According to rev-vdW-DF2, rhombohedral yttrium indium telluride (YInTe2) (R-3m, #166) has a calculated E_gap of 0.00 eV. At the r2SCAN level, MoSBr (F-43m) shows an average volume per atom of 21.0 Å³ per atom. According to r2SCAN, Ge3SeS2 (P3m1) has an average volume per atom of 22.3 Å³ per atom. According to PBEsol, cubic intermetallic Ac4Sn3 (I-43d, #220) has a mean linear thermal expansion coefficient at room temperature (full QHA, PBEsol) of 11.6 ppm/°C and a PBEsol percentage of the other modes' thermal expansion cancelled at room temperature by phonons that stiffen on expansion of 0.0 %. At the an independent-particle absorption spectrum (r2SCAN+rVV10, shifted to HSE06's gap) level, K2NiF4-type cesium tetrachlorocadmate shows a 589 nm birefringence of 0.008, a refractive index n (λ = 589 nm) of 1.72 and a calculated absorption onset relative to the band gap of 0.54 eV. According to r2SCAN+rVV10, monoclinic BaB2P4 (C2, #5) has an ε_s of 11.2. At the phonons alone in r2SCAN, at 300 K level, cubic intermetallic Li2PdAu (Fm-3m, #225) shows an electron mean free path λ (300 K) of 25.7 nm. At the r2SCAN level, trigonal sodium palladium fluoride (Na2PdF6) (P321, #150) shows a largest e_33 over all crystal orientations of 0.05 C/m2, a largest d_33 over all crystal orientations of 1.8 pC/N, a highest longitudinal piezoelectric g constant of 44.0 mV m/N, a largest shear component of the piezoelectric tensor d_ij of 3.7 pC/N, a hydrostatic piezoelectric coefficient d_h of 0.0 pC/N and a maximum thickness-extensional electromechanical coupling k_t² of 0.1 %. According to r2SCAN, BiO2 (C2/c) has a ΔH_f of -1.10 eV/atom. At the r2SCAN+rVV10 level, hexagonal calcium gold antimonide (CaAuSb) (P63mc, #186) shows a magnetic moment per atom of 0.00 Bohr magnetons per atom. According to r2SCAN, monoclinic H2B2P2O9 (C2, #5) has an average volume per atom of 10.1 Å³ per atom. According to r2SCAN, for the best-conducting or the mean polarisation, orthorhombic strontium nickel germanide (SrNiGe) (Pnma, #62) has a lowest plasmon resonance energy (max-conductivity or avg. polarization) of 12.70 eV.